CuBiO2 [Immm, No. 71] by DFT-PBEsol → energy relative to the Pma2 structure -157.8 meV/atom